compound; symmetry; method; ΔH_mix relative to InGaN2 (P-4m2) and InGaAs2 (P-4m2) [meV atom⁻¹]
In2Ga2AsN3; Fmm2; PBE; 157.5